1. Pt1 Ru1 Ti1 Zn1 (I-4m2), lattice fixed to that of TiCoPtZn: DFT-PBEsol N(E) within ~0.4 eV of EF 0.185 states/eV per atom